We ran r2SCAN on ThIr$_{2}$Ge$_{2}$ (P4/nmm) and found that its Re(ε) at 633 nm is 4.7 and its imaginary part of the dielectric constant at a wavelength of 633 nm is 17.

We ran r2SCAN on La$_{2}$NiGa$_{6}$ (Fm-3m) and found that its Re(ε) at 633 nm is 0.39 and its imaginary part of the dielectric constant at a wavelength of 633 nm is 26.

When Zr$_{2}$TiBi (P4/mmm) is calculated with r2SCAN, the Re(ε) at 633 nm is 7.6 and the imaginary part of the dielectric constant at a wavelength of 633 nm is 22.

We ran r2SCAN on La$_{3}$In$_{7}$ (Cmmm) and found that its Re(ε) at 633 nm is -15 and its imaginary part of the dielectric constant at a wavelength of 633 nm is 23.

We ran r2SCAN on Ti$_{2}$NiCu$_{3}$ (Fddd) and found that its Re(ε) at 633 nm is 4.0 and its imaginary part of the dielectric constant at a wavelength of 633 nm is 21.

We ran r2SCAN on LiSr4Ag3 (Pmm2) and found that its Re(ε) at 633 nm is -9.2 and its imaginary part of the dielectric constant at a wavelength of 633 nm is 6.2.

We ran r²SCAN+rVV10 on Hf3SbS8 (R-3m) and found that its Re(ε) at 633 nm is 11 and its imaginary part of the dielectric constant at a wavelength of 633 nm is 2.8.

We ran r2SCAN on FeB-type LaCu and found that its Re(ε) at 633 nm is -9.6 and its imaginary part of the dielectric constant at a wavelength of 633 nm is 16.

We ran r2SCAN on YHf$_{2}$Zn$_{6}$ (P6/mmm) and found that its Re(ε) at 633 nm is -4.5 and its imaginary part of the dielectric constant at a wavelength of 633 nm is 15.

We ran r2SCAN on Y$_{2}$NbRh$_{3}$ (R-3m) and found that its Re(ε) at 633 nm is 0.63 and its imaginary part of the dielectric constant at a wavelength of 633 nm is 24.

When Hf$_{2}$Ni$_{3}$Zn (P4mm) is calculated with r2SCAN, the Re(ε) at 633 nm is 12 and the imaginary part of the dielectric constant at a wavelength of 633 nm is 17.

When RhSe4 (P21/c) is calculated with r²SCAN+rVV10, the Re(ε) at 633 nm is 14 and the imaginary part of the dielectric constant at a wavelength of 633 nm is 13.

We ran r2SCAN on Y$_{2}$AgZn$_{4}$Ga$_{3}$ (P-4m2) and found that its Re(ε) at 633 nm is -0.95 and its imaginary part of the dielectric constant at a wavelength of 633 nm is 16.

We ran r2SCAN on BaSrB12 (Fm-3m) and found that its Re(ε) at 633 nm is 12 and its imaginary part of the dielectric constant at a wavelength of 633 nm is 0.63.

We ran r2SCAN on AuSn (I4/mmm) and found that its Re(ε) at 633 nm is -27 and its imaginary part of the dielectric constant at a wavelength of 633 nm is 20.

We ran r²SCAN+rVV10 on TbPo (Fm-3m) and found that its Re(ε) at 633 nm is -1.1 and its imaginary part of the dielectric constant at a wavelength of 633 nm is 3.9.

When Sc$_{2}$AuZn (P4/mmm) is calculated with r2SCAN, the Re(ε) at 633 nm is -0.55 and the imaginary part of the dielectric constant at a wavelength of 633 nm is 11.

When Ca2MgPt3Si4 (P-4m2) is calculated with r2SCAN, the Re(ε) at 633 nm is -8.2 and the imaginary part of the dielectric constant at a wavelength of 633 nm is 11.

We ran r2SCAN on Ti$_{2}$VMo (F-43m) and found that its Re(ε) at 633 nm is -2.8 and its imaginary part of the dielectric constant at a wavelength of 633 nm is 22.

When Hf$_{6}$RhAs$_{2}$ (P-62m) is calculated with r2SCAN, the Re(ε) at 633 nm is -2.1 and the imaginary part of the dielectric constant at a wavelength of 633 nm is 26.

We ran r2SCAN on Ca$_{2}$AgSn (Fm-3m) and found that its Re(ε) at 633 nm is -0.72 and its imaginary part of the dielectric constant at a wavelength of 633 nm is 15.

When Ba$_{3}$Au$_{4}$Ga$_{2}$ (C2/m) is calculated with r2SCAN, the Re(ε) at 633 nm is -8.5 and the imaginary part of the dielectric constant at a wavelength of 633 nm is 11.

We ran r2SCAN on La$_{3}$Ni$_{6}$Ga$_{2}$ (Im-3m) and found that its Re(ε) at 633 nm is -12 and its imaginary part of the dielectric constant at a wavelength of 633 nm is 26.

We ran r2SCAN on V2CoPt (P4/mmm) and found that its Re(ε) at 633 nm is -1.3 and its imaginary part of the dielectric constant at a wavelength of 633 nm is 34.

When Zn$_{3}$Al$_{4}$ (P6/mmm) is calculated with r2SCAN, the Re(ε) at 633 nm is -54 and the imaginary part of the dielectric constant at a wavelength of 633 nm is 24.

When Ni$_{2}$AgGa$_{2}$ (P4/mbm) is calculated with r2SCAN, the Re(ε) at 633 nm is 3.4 and the imaginary part of the dielectric constant at a wavelength of 633 nm is 16.

When LaFeCoB2 (I-4m2) is calculated with r2SCAN, the Re(ε) at 633 nm is 2.1 and the imaginary part of the dielectric constant at a wavelength of 633 nm is 17.

When Ti$_{3}$IrO (Cmcm) is calculated with r2SCAN, the Re(ε) at 633 nm is 1.7 and the imaginary part of the dielectric constant at a wavelength of 633 nm is 22.

We ran r2SCAN on Y$_{2}$Pd$_{4}$Ga$_{3}$Al (P-4m2) and found that its Re(ε) at 633 nm is -9.4 and its imaginary part of the dielectric constant at a wavelength of 633 nm is 9.5.

When NiIn$_{2}$ (Fddd) is calculated with r2SCAN, the Re(ε) at 633 nm is 3.1 and the imaginary part of the dielectric constant at a wavelength of 633 nm is 17.

We ran r²SCAN+rVV10 on Rb$_{2}$PtI$_{5}$ (Cmmm) and found that its Re(ε) at 633 nm is 6.5 and its imaginary part of the dielectric constant at a wavelength of 633 nm is 2.3.

We ran r2SCAN on AuIn$_{2}$Ga$_{2}$ (P4/mbm) and found that its Re(ε) at 633 nm is -33 and its imaginary part of the dielectric constant at a wavelength of 633 nm is 31.